Simulation summary

r2SCAN+rVV10 gives Chevrel phase CaMo6S8 a highest plasma frequency of 1.71 eV and a ratio of the highest to the middle plasma frequency of 1.1.